DFT results

At the r2SCAN+rVV10 level, Au on the Pd site (Au$_\text{Pd}$) in tetragonal MgPd$_2$Ag (#123) (1 in 16) (remark: doubtful: it includes the strain energy of another functional's geometry) shows a substitution energy of -0.12 eV.
According to DFT (LDA), monoclinic ordered Na$_{0.5}$Li$_{0.5}$N$_3$ (#10) (remark: doubtful: it includes the strain energy of another functional's geometry) has an energy of mixing from LiN3 and NaN3 in the C2/m structure of 13.27 meV/atom.
At the vdW-DF2 level, a (100) film of HfGe2BiO8 (about 10 Å thick, with S for the outermost O) (remark: doubtful) shows a density of states within about 0.2 eV of the Fermi level of 0.238 states/eV per atom.
According to DFT-HSE06, Te on the S site (Te$_\text{S}$) in tetragonal magnesium sulfide (#136) (1 in 16) has a lattice constant a of 6.883 Å, a lattice constant c of 4.089 Å, a mean distance from the doped site to its 4 nearest neighbours of 2.720 Å and a change in volume per atom of 2.475 %.
At the MACE-MPA-0 (machine-learned potential) level, a neutral In-site vacancy (V$_\text{In}$) in monoclinic ordered In$_{0.5}$Al$_{0.5}$I$_2$ (#11) (24-atom cell, from the pure elements) (remark: doubtful: it includes the strain energy of another functional's geometry) shows a formation energy of 0.86 eV.
According to MGGAC, a neutral Cl interstitial in MnCl4 (C2/c) (30-atom cell) has a net spin moment of the cell of 19.01 μB and a largest spin moment on one atom of 3.812 μB.
According to r2SCAN+rVV10, a sheet of NiCl2 (P63mc) (1 layer) has a magnetic moment of 0.67 μB/atom.
According to OFR2, a neutral Rh vacancy in Rh2Pt7 (P-31m) (27-atom cell) has a density of states within about 0.4 eV of the Fermi level of 1.526 states/eV per atom.
At the DFT-r2SCAN level, a neutral Al-site vacancy (V$_\text{Al}$) (site 3 of 3) in tetragonal Ba$_2$GaAl$_4$Si$_3$ (#115) (40-atom cell) shows a mean outward shift of the defect site's first shell of neighbours of 0.051 Å and a largest shift of a host atom of 0.110 Å.
At the DFT-r2SCAN level, a neutral In-on-P antisite defect (In$_\text{P}$) (next to 4 In) in monoclinic In$_6$AlP$_2$As$_5$ (#8) (42-atom cell, from the pure elements) shows a formation energy of 2.55 eV.
At the HISS level, tetragonal Sr$_2$Cu$_4$GeP$_3$ (#115) shows a density of states within about 0.4 eV of the Fermi level of 0.223 states/eV per atom.
According to DFT-HSE06, Nb on the Mo site (Nb$_\text{Mo}$) (8-fold site) in tetragonal TaMo$_4$ (#139) (1 in 20) (remark: doubtful: it includes the strain energy of another functional's geometry) has a substitution energy of -0.34 eV.
At the SG4 level, the (11-20) surface of CaAu2Al (R-3m) (4.5 Å film) shows a work function of 2.99 eV.
At the DFT-r2SCAN level, monoclinic Sc$_3$Al$_5$Ir$_4$Co$_2$Ni$_2$ (#6) (remark: doubtful) shows an energy of mixing from Sc4Ir2CoNi and Al4Ir2CoNi in the R-3m structure of -37.32 meV/atom.
According to MGGAC, a neutral S-site vacancy (V$_\text{S}$) (next to 3 Zr) in trigonal ordered Hf$_{0.5}$Zr$_{0.5}$S$_{0.5}$Se$_{1.5}$ (#156) (48-atom cell) (remark: doubtful: the moment doesn't fit the electron count, so bands are partly filled on this k-mesh) has a net spin moment of the cell of 1.866 μB and a largest spin moment on one atom of 0.257 μB.
At the DFT (LDA) level, orthorhombic ordered K$_{0.5}$Li$_{0.5}$CuCl$_2$ (#23) shows a formation energy of -1.30 eV/atom.
According to r2SCAN+D3(BJ)-ATM, a sheet of TaSn2SSe5 (Cm) (2 layers) (remark: doubtful) has a work function of 5.35 eV.
According to DFT-PBEsol, Cl on the Br site (Cl$_\text{Br}$) in K2PtCl6-type K$_2$RuBr$_6$ (1 in 24) has a substitution energy of -0.26 eV.
According to DFT-HSE06, orthorhombic MgRh$_2$Si (#63) has a density of states within about 0.2 eV of the Fermi level of 0.350 states/eV per atom.
According to r2SCAN+rVV10, a neutral H vacancy (site 2 of 3) in CoCNO2H5Cl2 (C2/c) (48-atom cell) has a net spin moment of the cell of 13 μB and a largest spin moment on one atom of 2.696 μB.
According to DFT-r2SCAN, the orthorhombic La$_3$Pt$_2$NiZnSn$_2$ (010) surface (#38) (12.9 Å film) has a density of states within about 0.2 eV of the Fermi level of 0.656 states/eV per atom.
At the PET-OMat-S+D3(BJ) (machine-learned potential) level, Y4N2STeSe (Cm, monoclinic) shows a bulk modulus of 62 GPa.
According to DFT-r2SCAN, a neutral Co-on-Ti antisite in ScTi2Co3 (P4/mmm) (24-atom cell) (remark: doubtful) has a density of states within about 0.4 eV of the Fermi level of 0.510 states/eV per atom, a spin polarisation near the Fermi level of 33.03 %, a net spin moment of the cell of 11.03 μB and a largest spin moment on one atom of 2.102 μB.
According to DFT-r2SCAN, a neutral F interstitial in Cs4TlBi3 (Pmm2) (32-atom cell, from the pure elements) has a formation energy of -4.54 eV.